Calculations on a lithium-on-gold substitution (Li(Au)) in orthorhombic LaAuCuGa2 (No. 67) (1/6 substitution) with HSE06 yield an average DOS within approximately ±0.4 eV of the Fermi level of 0.457 states/eV per atom. With HSE06, we obtain for tetragonal Ba2AuAg3Sn4 (No. 115) an average DOS within approximately ±0.4 eV of the Fermi level of 0.416 states/eV per atom. With LDA, we obtain for a gold-on-niobium substitution (Au(Nb)) (site 2 of 2) in orthorhombic NbIr (No. 51) (1/12 substitution) an average DOS within approximately ±0.4 eV of the Fermi level of 0.776 states/eV per atom. With PBEsol, we obtain for a gold-on-nickel substitution (Au(Ni)) (next to 6 Al and 6 Ni) in orthorhombic Ni5Al3 (No. 65) (1/20 substitution) an average DOS within approximately ±0.4 eV of the Fermi level of 0.467 states/eV per atom.